Computed values

| Formula | System | Functional | Remark | Mean ICOHP per H-O bond, added H with 1 O neighbors [eV] | Mean ICOBI per H–O bond, added H with 1 O neighbors |
|---|---|---|---|---|---|
| a rearranged form of amorphous InGaZnO4 with OH, after adsorbing 5.2 HCl per nm² | 1.16 nm² cell | r2SCAN+rVV10 | a rebuilt layer, which a real surface needn't reach; from a provisional projection; one patch of a glass that a learned potential made | -8.96 | 0.72 |